Computed values

At the r2SCAN+rVV10 level, HfO<sub>2</sub> (Pca2₁) ((001) film, +1% epitaxial strain) shows a density of 10.413 g cm⁻³ and an effective polar phonon frequency of 300 cm⁻¹.

At the r2SCAN+rVV10 level, N-doped tetragonal (P42/nmc) HfO<sub>2</sub> with N on 6.25% of anion sites and charge-compensating O vacancies on 3.12% of O sites (Hf<sub>32</sub>O<sub>58</sub>N<sub>4</sub> cell at its equilibrium lattice parameters) (remark: the tetragonal cell is distorted, and is tetragonal only on average) shows a density of 10.549 g cm⁻³ and an effective polar phonon frequency of 245 cm⁻¹.

According to rev-vdW-DF2, solid Sn(C4H9)2(C4H6S2) (C4H9 has SMILES [CH2-]CCC, C4H6S2 has SMILES CC([S-])=C(C)[S-]) (molecular crystal, space group P-1, Z = 4 in the primitive cell) has a density of 1.575 g cm⁻³.

At the DFT-PBEsol level, P randomly substituted for Si in CoSi (P2<sub>1</sub>3) (c = 6.2/100 per lattice site, or 12% relative to Si sites only) shows a density of 6.90 g cm⁻³ and a volumetric strain with respect to the ideal crystal with an equal number of sites (error bar of at least 0.5 percentage points) of -0.4 %.

According to rev-vdW-DF2, solid Ru(C5H4Me)(CO)2Cl (molecular crystal, space group P21/c, 4 formula units per primitive cell) has a density of 1.965 g cm⁻³, a length of the unique-axis lattice vector of 9.878 Å and a frequency of the lowest optical mode at the Γ point of 19 cm⁻¹.

At the r2SCAN+rVV10 level, Y-doped wurtzite AlN with Y on 16.7% of cation sites, confined to alternate (0001) planes (Al<sub>40</sub>Y<sub>8</sub>N<sub>48</sub> cell at its equilibrium lattice parameters) shows a density of 3.714 g cm⁻³, an effective polar phonon frequency perpendicular to the c axis of 596 cm⁻¹ and an effective polar phonon frequency for E ∥ c of 554 cm⁻¹.

At the r2SCAN+rVV10 level, polar orthorhombic (Pca21) Hf0.5Zr0.5O2 with Sc on 6.25% of the cation sites and compensating vacancies on 1.56% of the O sites ((111) film at 0% biaxial strain, one quasi-random Hf15Zr15Sc2O63 cell) shows a density of 7.964 g cm⁻³ and an effective polar phonon frequency of 308 cm⁻¹.

At the r2SCAN+rVV10 level, polar orthorhombic ZrO<sub>2</sub> (space group 29) with cation-site Yb at 6.25% and compensating O vacancies on 1.56% of the O sublattice (stress-free, Zr<sub>30</sub>Yb<sub>2</sub>O<sub>63</sub> SQS supercell, one configuration) shows a density of 6.212 g cm⁻³ and an effective polar phonon frequency of 300 cm⁻¹.

At the r2SCAN+rVV10 level, wurtzite AlN doped with 16.7% La on the cation sites (stress-free, Al<sub>40</sub>La<sub>8</sub>N<sub>48</sub> SQS supercell, one configuration) shows a density of 4.183 g cm⁻³, an effective polar phonon frequency perpendicular to the c axis of 522 cm⁻¹ and an effective polar phonon frequency for E ∥ c of 479 cm⁻¹.

At the rev-vdW-DF2 level, solid Ca(tmeda)(C2H12B2N)2 (C2H12B2N has SMILES [BH3-][N+]([BH3-])(C)C) (molecular crystal, space group P21/c, Z = 4 in the primitive cell) shows a density of 0.993 g cm⁻³ and a length of the unique-axis lattice vector of 14.801 Å.

At the DFT (r2SCAN) level, glassy Ir<sub>45</sub>Ta<sub>55</sub> (spin-unpolarized) (remark: not checked against measurements; a learned potential made the glass) shows a density of 18.39 g cm⁻³ and a density of states at the Fermi level of 0.63 states/(eV atom).

At the r2SCAN+rVV10 level, charge-compensated Mg-doped tetragonal HfO<sub>2</sub> (P42/nmc) with Mg on 6.25% of cation sites and vacancies on 3.12% of O sites (coherent with the (001) plane of the polar phase at 0% biaxial strain, in its own most stable orientation, one SQS supercell (Hf<sub>30</sub>Mg<sub>2</sub>O<sub>62</sub>)) (remark: the tetragonal cell is distorted, and is tetragonal only on average) shows a density of 10.055 g cm⁻³ and an effective polar phonon frequency of 236 cm⁻¹.

According to r2SCAN+rVV10, P21/c Hf<sub>0.5</sub>Zr<sub>0.5</sub>O<sub>2</sub> (coherent with the (011) plane of the polar phase at +1% biaxial strain, in its own most stable orientation, one SQS supercell (Hf<sub>16</sub>Zr<sub>16</sub>O<sub>64</sub>)) has a density of 8.038 g cm⁻³ and an effective polar phonon frequency of 332 cm⁻¹.

According to r2SCAN+rVV10, wurtzite GaN doped with 16.7% Lu on the cation sites (stress-free, Ga<sub>40</sub>Lu<sub>8</sub>N<sub>48</sub> SQS supercell, one configuration) has a density of 6.966 g cm⁻³, an effective polar phonon frequency perpendicular to the c axis of 533 cm⁻¹ and an effective polar phonon frequency for E ∥ c of 486 cm⁻¹.

According to DFT-PBEsol, amorphous NiSi2 (melt-quenched) (remark: a learned potential made the glass) has a density of 4.65 g cm⁻³ and a volume change from the Fm-3m crystal with as many atoms (uncertain by 0.5 points or more) of 4.7 %.

According to r2SCAN+rVV10, polar orthorhombic (Pca21) Hf0.5Zr0.5O2 with La on 6.25% of the cation sites and compensating vacancies on 1.56% of the O sites ((111) film at +2% biaxial strain, one quasi-random Hf15Zr15La2O63 cell) has a density of 7.923 g cm⁻³ and an effective polar phonon frequency of 265 cm⁻¹.

According to r2SCAN+rVV10, charge-compensated Y/Ga co-doped polar orthorhombic Hf<sub>0.5</sub>Zr<sub>0.5</sub>O<sub>2</sub> (Pca2_1) with Y on 3.12% and Ga on 3.12% of cation sites and vacancies on 1.56% of O sites (stress-free, Hf<sub>15</sub>Zr<sub>15</sub>YGaO<sub>63</sub> SQS supercell, one configuration) has a density of 8.054 g cm⁻³ and an effective polar phonon frequency of 297 cm⁻¹.

At the r2SCAN+rVV10 level, t-phase Hf<sub>0.5</sub>Zr<sub>0.5</sub>O<sub>2</sub> (space group P42/nmc) with 6.25 cation% Ti (coherent with the (111) plane of the polar phase at +1% biaxial strain, in its own most stable orientation, one SQS supercell (Hf<sub>15</sub>Zr<sub>15</sub>Ti<sub>2</sub>O<sub>64</sub>)) (remark: the tetragonal cell is distorted, and is tetragonal only on average) shows a density of 8.038 g cm⁻³ and an effective polar phonon frequency of 189 cm⁻¹.

According to rev-vdW-DF2, solid-phase W(C<sub>6</sub>H<sub>6</sub>)(CO)<sub>3</sub> (molecular crystal, space group P21/m, Z = 2 in the primitive cell) has a density of 2.640 g cm⁻³, a length of the unique-axis lattice vector of 10.982 Å and a frequency of the lowest optical mode at the Γ point of 23 cm⁻¹.

According to r2SCAN+rVV10, Zn-Hf co-doped wurtzite AlN with 16.7% Zn and 16.7% Hf on the cation sites ((0001) growth plane, +3% biaxial strain, disorder represented by a single quasi-random Al<sub>32</sub>Zn<sub>8</sub>Hf<sub>8</sub>N<sub>48</sub> supercell) has a density of 5.190 g cm⁻³, an effective polar phonon frequency perpendicular to the c axis of 553 cm⁻¹ and an effective polar phonon frequency for E ∥ c of 439 cm⁻¹.

At the rev-vdW-DF2 level, solid Ti(C11H23N2)2Cl2 (C11H23N2 has SMILES CCCCC(=NC(C)C)[N-]C(C)C) (molecular crystal, space group Pccn, 4 formula units per primitive cell) shows a density of 1.224 g cm⁻³, a shortest cell axis length of 10.847 Å, an intermediate lattice parameter of 15.547 Å and a longest lattice parameter of 15.620 Å.

At the r2SCAN+rVV10 level, Tm-doped m-HfO<sub>2</sub> (P21/c), 12.5 cat% Tm, with 3.12% compensating O vacancies (stress-free, Hf<sub>28</sub>Tm<sub>4</sub>O<sub>62</sub> SQS supercell, one configuration) shows a density of 9.927 g cm⁻³ and an effective polar phonon frequency of 336 cm⁻¹.

At the r2SCAN+rVV10 level, polar orthorhombic Hf<sub>0.5</sub>Zr<sub>0.5</sub>O<sub>2</sub> (space group 29) with cation-site Y at 6.25% and compensating O vacancies on 1.56% of the O sublattice ((111) growth plane, +1% biaxial strain, disorder represented by a single quasi-random Hf<sub>15</sub>Zr<sub>15</sub>Y<sub>2</sub>O<sub>63</sub> supercell) shows a density of 7.927 g cm⁻³ and an effective polar phonon frequency of 292 cm⁻¹.

At the DFT-PBEsol level, Au randomly substituted for Al in AuAl (P2<sub>1</sub>/m) (c = 6.0/100 per lattice site, or 12% relative to Al sites only) (remark: the perfect host distorts too; a cell changed shape, which a film might not allow) shows a density of 11.9 g cm⁻³ and a volumetric strain with respect to the ideal crystal with an equal number of sites (error bar of at least 0.5 percentage points) of 0.8 %.